Calculated properties

Ag2OF (No. 74) was studied in DFT-HSE06, where its computed minimum vertical gap between the valence and conduction bands equals 1.10 eV. Within r2SCAN+rVV10, C24H22CuN4O8 (No. 2) is found to have a computed minimum vertical gap between the valence and conduction bands of 2.31 eV.